r²SCAN run on BaPt2 (Fd-3m), (331) surface finished: work function = 2.83 eV
r²SCAN run on (2 1 0) FeCoP surface (Pnma, No. 62) finished: work function = 4.75 eV
r²SCAN run on (10-11) Nb2W3Mo4 surface (P-3m1, No. 164) finished: work function = 3.76 eV
r²SCAN run on (0 1 1) Lu3Co2Si3 surface (Cmcm, No. 63) finished: work function = 3.21 eV
r²SCAN run on (1 0 0) CaMgPd surface (Pnma, No. 62) finished: work function = 2.66 eV
r²SCAN run on (3 0 -2) Sc2Ti3Ge4 surface (P21/c, No. 14) finished: work function = 3.85 eV
r2SCAN+rVV10 run on (11-26) Ge2Te3 surface (R-3m, No. 166) finished: work function = 4.92 eV
r2SCAN+D4 run on (4 0 -1) Y6C2N surface (C2/m, No. 12) finished: work function = 3.17 eV
r²SCAN run on TiZn2Al (P4/mmm), (111) surface finished: work function = 4.28 eV
r²SCAN run on (2 1 1) Heusler YAg2In surface finished: work function = 3.73 eV
r²SCAN run on (10-10) DyPt4In4 surface (P63/mmc, No. 194) finished: work function = 3.94 eV
r²SCAN run on (0 1 0) Sr3Ni4Cu2P6 surface (Immm, No. 71), NM calculation finished: work function = 1.56 eV
r²SCAN run on (0 0 1) Ir2NbAl surface (P4/mmm, No. 123) finished: work function = 4.41 eV
r²SCAN run on Fe2CoB2 (P4/mbm), (301) surface finished: work function = 4.89 eV
r²SCAN run on (10-17) Hf2Nb2C3 surface (R-3m, No. 166) finished: work function = 4.00 eV
r2SCAN+rVV10 run on La3Si2O (P-1), (1-10) surface finished: work function = 2.53 eV
r²SCAN run on (1 0 0) Hf2Pd2In surface (P4/mbm, No. 127) finished: work function = 4.39 eV
r²SCAN run on Ca6Ag2Hg (Immm), (110) surface finished: work function = 3.02 eV
r²SCAN run on (1 2 3) Lu3Pd2Ga9 surface (Immm, No. 71) finished: work function = 4.30 eV
r²SCAN run on Sc2ZrC2 (R-3m), (0001) surface finished: work function = 4.21 eV
LDA run on Y3GaN2 (P63/mmc), (10-10) surface finished: work function = 2.88 eV
r²SCAN run on (0 1 1) La3Pd4Zn4 surface (Immm, No. 71) finished: work function = 2.98 eV
r²SCAN run on (1 0 3) Ba2V2O5 surface (P4/mmm, No. 123) finished: work function = 2.25 eV
LDA run on (2 2 1) L21 Ni2NbSn surface, NM calculation finished: work function = 4.85 eV